Simulation summary

According to GGA-PBE, CaGa2 (space group P63/mmc) has a density of states within about 0.4 eV of the Fermi level of 0.162 states/eV per atom. According to r²SCAN, the (110) surface of HfTiSi4 (space group F222) (4.2 Å film) has a density of states within about 0.2 eV of the Fermi level of 0.360 states/eV per atom. At the WC level, a neutral missing tungsten atom (v_W) in a sheet of tungsten(IV) selenide (36 atoms per supercell) shows a work function of 4.9 eV. According to GFN1-xTB (tight binding), ordered Sn0.5Si2.5N4 (space group #6) has a shear modulus (Hill average) of 73.44 GPa, a Young's modulus (Hill average) of 188.9 GPa, a Poisson's ratio (Hill average) of 0.286 and a Vickers hardness (empirical estimate) of 11.09 GPa. According to GGA-PBEsol, a (010) slab of In2AuSb3 (space group #44) (20.9-Å-thick slab) has a work function of 4.7 eV. According to DFT-LDA, iodine on the tellurium site (I_Te) (next to 3 Ga) in InGaSeTe (space group #156) (substitution level 1/8) (remark: doubtful: it includes the strain energy of another functional's geometry) has a substitution energy of 0.3 eV. According to GGA-PBE, a neutral palladium-on-manganese antisite defect (Pd_Mn) in MnFePd6 (space group #225) (32 atoms per supercell) has a mean outward shift of the defect site's first shell of neighbours of 0.019 Å and a largest shift of a host atom of 0.019 Å. At the GGA-PBEsol level, a (001) slab of MgZr2O5 (space group #63) (5.2-Å-thick slab) shows a mean distance to the nearest neighbour of 1.927 Å, a distance between the film's outermost nuclei of 4.307 Å and a shortest distance between two atoms of 1.823 Å. According to PBEsol+D3(BJ), a neutral missing nitrogen atom (v_N) (site 3 of 8) in Sn2Si3GeN8 (space group #6) (28-atom simulation cell, with respect to the elemental phases) (remark: doubtful: it includes the strain energy of another functional's geometry) has a formation energy of 3.8 eV. According to GGA-PBEsol, Li7Mg (space group #187) has a lattice constant a of 6.075 Å and a lattice constant c of 5.031 Å. At the r²SCAN level, L12 LaPb3 shows a density of states within about 0.4 eV of the Fermi level of 0.592 states/eV per atom. At the r2SCAN+rVV10 level, a (11-20) slab of ordered Mg0.5Zn0.5Te (space group #156) (8.9-Å-thick slab) shows an ionization energy of 5.9 eV. According to vdW-DF-C09, a (100) slab of Rh2O3(II)-type diindium trioxide (15.9-Å-thick slab) has an electron affinity of 5.0 eV. In experiments on In2O3 (Ia-3), the electron affinity is 4.5 eV. According to PBE+D3(BJ), arsenic on the tellurium site (As_Te) in tetradymite-type Bi2Se2Te (substitution level 1/7) has a substitution energy of 1.2 eV. According to r²SCAN, Ga2AsN (space group #8) has a volume of 16 Å³ per atom. According to HSE06@PBE, the (0001) surface of beta-Ge3N4 (space group P63/m) (7.7 Å film) has an ionization energy of 6.8 eV. At the GGA-PBE level, the (010) surface of LuRuB4 (space group Pbam) (17.1 Å film) shows a surface energy of 2.9 J/m². At the GGA-PBE level, a neutral silicon-on-carbon antisite defect (Si_C) in CSi7 (space group #38) (32 atoms per supercell) shows a mean outward shift of the defect site's first shell of neighbours of 0.314 Å and a largest shift of a host atom of 0.330 Å. According to SevenNet-l3i5 (machine-learned potential), CuHfZr (space group #12) (remark: doubtful: it relaxed to a cell whose proportions differ from the given one's by over 8%) has a shear modulus (Hill average) of 17.78 GPa, a Young's modulus (Hill average) of 50.18 GPa, a highest zone-centre vibration of the computed cell of 190.8 cm⁻¹ and an energy of mixing from CuZr2 and CuHf2 in the C2/m structure of 5.747 meV/atom. At the PBE+D3 level, Al7SnTe2Se2S4 (space group Cm) (middle pair) (remark: doubtful: it includes the strain energy of another functional's geometry) shows an interaction energy of the pair (negative for attraction) of -0.181 eV. At the r²SCAN level, hafnium on the titanium site (Hf_Ti) (10-fold site) in ZrTiGe2Si2 (space group #3) (x_Hf = 25%) shows a density of states within about 0.4 eV of the Fermi level of 0.320 states/eV per atom. According to revPBE, Nb substituting for Hf in anatase HfO2 (space group I41/amd) (1 in 10) has a calculated widest gap near the Fermi level of 3.530 eV and a calculated gap between filled and empty levels of 0.299 eV. Experiment gives undoped HfO2 (phase not stated) a band gap of 5.55 eV. At the GGA-PBE level, As substituting for Si (10-fold site) in CoNiSi4 (space group R-3m) (1 in 16) shows a lattice constant a of 3.826 Å, a lattice constant c of 18.77 Å, a mean distance from the doped site to its 10 nearest neighbours of 2.589 Å and a change in volume per atom of 1.772 %. According to AM05, CaMgHf2P4 (space group #123) (remark: doubtful) has a density of states within about 0.4 eV of the Fermi level of 0.256 states/eV per atom. According to r2SCAN+D3(BJ)-ATM, Cs3K9In2As6 (space group Pm) has a calculated band gap of 0.5 eV. According to DFT-LDA, a neutral gallium-on-antimony antisite defect (Ga_Sb) (site 2 of 2) in Ga3PSb2 (space group #156) (24-atom simulation cell, with respect to the elemental phases) (remark: doubtful: it includes the strain energy of another functional's geometry) has a formation energy of 1.0 eV. According to GGA-PBEsol, a (110) slab of TiAuCu2 (space group #123) (4.5-Å-thick slab) has a density of states within about 0.2 eV of the Fermi level of 0.952 states/eV per atom, a spin polarisation near the Fermi level of 16.84 % and a largest spin moment on one atom of 0.208 μB. According to MACE-MPA-0+D3(BJ) (machine-learned potential), antimony on the selenium site (Sb_Se) (site 1 of 3) in ordered SnS1.25Se0.75 (space group #1) (substitution level 1/6) has a substitution energy of 1.4 eV. At the PET-OMAD-S (machine-learned potential) level, Pb3S2Se (space group I4/mmm) shows a shear modulus (Hill average) of 23.86 GPa, a Young's modulus (Hill average) of 61.99 GPa, an elastic constant C11 of 83.23 GPa, an elastic constant C12 of 59.95 GPa, an elastic constant C13 of 11.03 GPa and an elastic constant C33 of 131.7 GPa. According to HSEsol, a (001) slab of RuIn3 (space group #136) (10.8-Å-thick slab) has a calculated band gap of 0.0 eV. According to PET-OMAD-S (machine-learned potential), a (10-10) slab of h-magnesium monoxide (space group #194) (12.1-Å-thick slab) has a surface energy of 1.2 J/m². Measurements on MgO (Fm-3m) find a mean surface energy of 1.2 J/m² (approximate). At the GGA-PBE level, Hf2Mn (space group #227) shows a density of states within about 0.4 eV of the Fermi level of 0.883 states/eV per atom.